Cu5Si (10-10) [P-62m, #189] (d_slab = 3.8 Å) was studied in r²SCAN, where its DOS within ~0.2 eV of E_F equals 0.326 states/eV per atom.
Within vdW-DF-cx, Ta2Rh3 (100) [Fdd2, #43] (d_slab = 9.4 Å) is found to have a DOS within ~0.2 eV of E_F of 0.930 states/eV per atom.
ScMoO2 (11-20) [R-3m, #166] (d_slab = 7.6 Å) was studied in PBEsol, where its DOS within ~0.2 eV of E_F equals 0.435 states/eV per atom.
Within r2SCAN+SOC, the (010) surface of Zr2Ta3Si4 [P21/c] (3.4 Å film) is found to have a DOS within ~0.2 eV of E_F of 0.754 states/eV per atom.
Within MVS, CuClI [P-1, #2] is found to have a DOS within ~0.2 eV of E_F of 0.569 states/eV per atom.
A (100) film of TiCo2Al (~9 Å thick, indexed on the ordered crystal's axes) was studied in PBEsol (remark: doubtful: the cells may be in different spin or electronic states, so their differences needn't come from the stated change), where its DOS within ~0.2 eV of E_F equals 0.986 states/eV per atom.
SrLaO4 [Cm, #8] was studied in HSE06, where its DOS within ~0.2 eV of E_F equals 0.750 states/eV per atom.
Within HSE06, Ca3IrAl3Si2 (10-10) [P-62m, #189] (d_slab = 5.9 Å) is found to have a DOS within ~0.2 eV of E_F of 0.871 states/eV per atom.
Within vdW-DF3-opt2, Pt4AuCu (110) [P4/mmm, #123] (d_slab = 9.8 Å) is found to have a DOS within ~0.2 eV of E_F of 1.256 states/eV per atom.
Ca4Au5In (110) [P4/mmm, #123] (d_slab = 5.0 Å) was studied in r²SCAN (remark: doubtful), where its DOS within ~0.2 eV of E_F equals 0.498 states/eV per atom.
The (101) surface of Ta2VMo3 [P4/mmm] (11.9 Å film) was studied in PBEsol, where its DOS within ~0.2 eV of E_F equals 0.877 states/eV per atom.
Si2CGe [Cm] was studied in r2SCAN+rVV10, where its DOS within ~0.2 eV of E_F equals 0.069 states/eV per atom.
AgAuPdSn (11-20) [P3m1, #156] (d_slab = 7.7 Å) was studied in r2SCAN+D3(BJ)+SOC, where its DOS within ~0.2 eV of E_F equals 0.368 states/eV per atom.
Within r2SCAN+SOC, TiNb2Mo6 (001) [P-1, #2] (d_slab = 15.1 Å) is found to have a DOS within ~0.2 eV of E_F of 0.762 states/eV per atom.
Within HSE06, Ba2Pt3Zn6 (10-10) [P-62m, #189] (d_slab = 6.8 Å) is found to have a DOS within ~0.2 eV of E_F of 0.351 states/eV per atom.
W4Ir5Zn (110) [P4/mmm, #123] (d_slab = 7.8 Å) was studied in r²SCAN, where its DOS within ~0.2 eV of E_F equals 0.781 states/eV per atom.